First-principles data

| Formula | Space group | System | Functional | Remark | Result |
|---|---|---|---|---|---|
| TaSi2 | No. 180 | tantalum-site gold (AuTa) | RPBE on r2SCAN geometries | not checked against measurements | solution energy of Au relative to bulk Au and bulk Ta 3.62 eV |
| K_i in amorphous ZrSiO4 | - | charge +1, Fermi level at mid-gap, mean over cells' lowest sites | DD-PBE0 on r2SCAN geometries | not checked against measurements; a learned potential made the glass | solution energy relative to a free K atom -4.00 eV |
| TiSi2 | No. 70 | one Cl atom captured by the Si monovacancy, Cl next to 5 Ti and 9 Si, including the vacancy's formation, Cl taken from Cl2 gas, removed Si referred to the pure element | r2SCAN+rVV10 on rescaled r2SCAN geometries | not checked against measurements | heat of solution without zero-point correction 0.88 eV; solution energy including r2SCAN zero-point energy 0.91 eV |
| Ni_i in amorphous SiO2 | - | charge +2, Fermi level at mid-gap, mean over cells' lowest sites | HSE06 on r2SCAN geometries | not checked against measurements; a learned potential made the glass | solution energy relative to a free Ni atom -0.62 eV |
| Cu_i in amorphous MgSiO3 | - | charge 0, mean over cells' lowest sites | DFT-r2SCAN | not checked against measurements; a learned potential made the glass; the glass settled further in some cells | formation energy with μ_Cu = E(bulk Cu) 2.69 eV; solution energy relative to a free Cu atom -1.21 eV |
| an extra Ir atom in amorphous Ti42C17N41 | - | relaxed from the largest voids, mean over sites | PBEsol on r2SCAN geometries | not checked against measurements; a learned potential made the glass | formation energy with μ_Ir = E(bulk Ir) 0.58 eV |
| Cu_i in amorphous ZrSiO4 | - | charge +2, Fermi level at mid-gap, mean over cells' lowest sites | DD-PBE0 on r2SCAN geometries | not checked against measurements; a learned potential made the glass | solution energy relative to a free Cu atom -2.91 eV |
| amorphous ZrO2 | - | one H2 molecule, at one cell's lowest site, centred 2.45 Å from the nearest atom of the undisturbed glass, closest contact H to O 2.38 Å | rev-vdW-DF2 on r2SCAN+rVV10 geometries | not checked against measurements; a learned potential made the glass; for the intact gas, which may also react with the glass | energy of solution from the gas phase (negative if energetically favourable) 0.15 eV |
| amorphous hydrogenated silicon carbide (a-SiC:H) containing 42 at.% hydrogen (Si40C44H60 model) | - | one Ne atom, at one cell's lowest site, centred 2.33 Å from the nearest atom of the undisturbed glass, closest contact Ne to H 2.38 Å | r2SCAN+rVV10 | not checked against measurements; the glass is a bond-switching model | energy of solution from the gas phase (negative if energetically favourable) -0.10 eV; zero-point energy (ZPE) contribution to the energy of solution 0.02 eV |
| Cu_i in amorphous Sc2O3 | - | charge -1, Fermi level at mid-gap, mean over cells' lowest sites | r2SCAN+rVV10 on r2SCAN geometries | not checked against measurements; a learned potential made the glass | formation energy with μ_Cu = E(bulk Cu) 3.28 eV; solution energy relative to a free Cu atom -0.85 eV |
| interstitial Mg atom in amorphous hydrogenated silicon carbonitride, a-SiCN:H, containing 39 at.% H | - | charge +1, Fermi level at mid-gap, mean over cells' lowest sites | DFT-r2SCAN | not checked against measurements; the glass is a bond-switching model; charge or spin leaves the guest in some cells; the glass settled further in some cells | formation energy with μ_Mg = E(bulk Mg) 1.22 eV; solution energy relative to a free Mg atom -0.49 eV |
| amorphous Si4O5N2 | - | one NH3 molecule, at one cell's lowest site, centred 2.17 Å from the nearest atom of the undisturbed glass, closest contact N to Si 1.98 Å | r2SCAN+rVV10 | not checked against measurements; a learned potential made the glass | energy of solution from the gas phase (negative if energetically favourable) -1.09 eV; zero-point energy (ZPE) contribution to the energy of solution 0.18 eV |
| AuAl2 | No. 225 | one Cl atom captured by the Au monovacancy, Cl next to 8 Al, including the vacancy's formation, Cl taken from HCl with release of H2, removed Au referred to the pure element | r2SCAN+rVV10 on rescaled r2SCAN geometries | not checked against measurements | heat of solution without zero-point correction 3.27 eV |
| CoSi2 | No. 225 | silicon-site nickel (NiSi), rich limits set by the pure elements or spontaneous vacancies, ignoring other compounds | DFT-r2SCAN | not checked against measurements | E_sol(Ni), Co-rich, μ_Ni = E_bulk(Ni) 0.57 eV; E_sol(Ni), Si-rich, μ_Ni = E_bulk(Ni) 1.19 eV |
| amorphous SiO2 of ordinary density, built by bond switching | - | one triplet O2 molecule, at one cell's lowest site, centred 3.15 Å from the nearest atom of the undisturbed glass, closest contact O to O 3.14 Å | PBE0-D3(BJ) on r2SCAN+rVV10 geometries | not checked against measurements; the glass is a bond-switching model; the search can miss sites where the gas takes an electron or reacts | energy of solution from the gas phase (negative if energetically favourable) -0.23 eV |
| interstitial Zn atom in a-SiOₓ (x = 1.75) | - | charge +1, Fermi level at mid-gap, mean over cells' lowest sites | DFT-r2SCAN | not checked against measurements; the glass is a bond-switching model | formation energy with μ_Zn = E(bulk Zn) 2.87 eV; solution energy relative to a free Zn atom 1.40 eV |